Al-doped polar orthorhombic (Pca2_1) HfO2 with Al on 6.25% of cation sites, compensating vacancies on 1.56% and uncompensated vacancies on 1.56% of the O sites (stress-free, one quasi-random Hf30Al2O62 cell, uniform polarization reversal through the tetragonal structure) was studied in DFT (LDA) (remark: the same calculation in r2SCAN+rVV10 missed its lab check; the tetragonal structure is distorted; real films switch at far lower fields), where its intrinsic coercive field for forward switching, from the steepest slope of the energy path equals 14.5 MV/cm and its theoretical intrinsic coercivity from the steepest slope of the polarization-reversal path, backward equals 8.7 MV/cm.
Within r2SCAN+rVV10, Al,Ta-codoped polar orthorhombic Hf0.5Zr0.5O2 (Pca2₁) with 3.12% Al and 3.12% Ta on the cation sites (stress-free, one quasi-random Hf15Zr15AlTaO64 cell, uniform polarization reversal with the polar and spacer layers swapping roles) (remark: this method missed its lab check; another path to the same state is lower; real films switch at far lower fields) is found to have an intrinsic coercive field for forward switching, from the steepest slope of the energy path of 12.9 MV/cm and a theoretical intrinsic coercivity from the steepest slope of the polarization-reversal path, backward of 13.3 MV/cm.
polar orthorhombic (Pca21) ZrO2 with V on 12.5% of the cation sites and compensating vacancies on 3.12% of the cation sites (stress-free, one quasi-random Zr27V4O64 cell, uniform polarization reversal with oxygen crossing the cation planes, through Pbcm) was studied in DFT (r2SCAN) (remark: the same calculation in r2SCAN+rVV10 missed its lab check; real films switch at far lower fields), where its intrinsic coercive field for forward switching, from the steepest slope of the energy path equals 21.4 MV/cm and its theoretical intrinsic coercivity from the steepest slope of the polarization-reversal path, backward equals 27.9 MV/cm.
Within DFT-PBEsol, polar orthorhombic HfO2 whose cation sites are 6.25% La and 3.12% Ce, with 1.56% of the O sites vacant to compensate (stress-free, one quasi-random Hf29La2CeO63 cell, uniform polarization reversal with oxygen crossing the cation planes, through Pbcm) (remark: the same calculation in r2SCAN+rVV10 missed its lab check; real films switch at far lower fields) is found to have an intrinsic coercive field for forward switching, from the steepest slope of the energy path of 17.4 MV/cm and a theoretical intrinsic coercivity from the steepest slope of the polarization-reversal path, backward of 17.5 MV/cm.
polar orthorhombic (Pca21) HfO2 with Ti on 6.25% of the cation sites ((111) film at -1% biaxial strain, one quasi-random Hf30Ti2O64 cell, uniform polarization reversal through the tetragonal structure) was studied in DFT (LDA) (remark: the same calculation in r2SCAN+rVV10 missed its lab check; the tetragonal structure is distorted; real films switch at far lower fields), where its intrinsic coercive field for forward switching, from the steepest slope of the energy path equals 18.6 MV/cm and its theoretical intrinsic coercivity from the steepest slope of the polarization-reversal path, backward equals 17.0 MV/cm.
Mg-doped polar orthorhombic HfO2 (Pca2₁) with Mg on 3.12% of cation sites and charge-compensating vacancies on 1.56% of O sites ((001) film at 0% biaxial strain, one quasi-random Hf31MgO63 cell, uniform polarization reversal with the polar and spacer layers swapping roles) was studied in r2SCAN+rVV10 (remark: this method missed its lab check; real films switch at far lower fields), where its intrinsic coercive field for forward switching, from the steepest slope of the energy path equals 19.9 MV/cm and its theoretical intrinsic coercivity from the steepest slope of the polarization-reversal path, backward equals 22.7 MV/cm.
polar orthorhombic (Pca21) ZrO2 with Gd on 6.25% of the cation sites and compensating vacancies on 1.56% of the O sites ((111) film at 0% biaxial strain, one quasi-random Zr30Gd2O63 cell, uniform polarization reversal through the tetragonal structure) was studied in DFT-PBEsol (remark: the same calculation in r2SCAN+rVV10 missed its lab check; real films switch at far lower fields), where its intrinsic coercive field for forward switching, from the steepest slope of the energy path equals 6.8 MV/cm and its theoretical intrinsic coercivity from the steepest slope of the polarization-reversal path, backward equals 5.0 MV/cm.
polar orthorhombic (Pca21) Hf0.5Zr0.5O2 with B on 6.25% of the cation sites and compensating vacancies on 1.56% of the O sites (stress-free, one quasi-random Hf15Zr15B2O63 cell, uniform polarization reversal with oxygen crossing the cation planes, through Pbcm) was studied in r2SCAN+rVV10 (remark: this method missed its lab check; real films switch at far lower fields), where its intrinsic coercive field for forward switching, from the steepest slope of the energy path equals 32.7 MV/cm and its theoretical intrinsic coercivity from the steepest slope of the polarization-reversal path, backward equals 20.8 MV/cm.